Task: estimate the HSE06 ΔSCF on r2SCAN geometries result for an O atom (of a hydroxyl; neighbours Ga at 1.96 Å (which has 5 O), Ga at 2.05 Å (6 O), Ga at 2.14 Å (5 O); H at 0.992 Å; 0.99 Å from the defect) at interstitial H (charge +1; as a hydroxyl; nearest metals Ga at 2.4 Å, Ga at 2.4 Å, Ga at 2.5 Å, Ga at 2.5 Å and Ga at 2.6 Å) in amorphous Ga2O3 (remark: a learned potential made the glass; without the cell's charged background, about 0.2 eV higher per unit of positive charge).
Answer: ΔBE(O 1s) relative to the O mean in the defect-free film 1.10 eV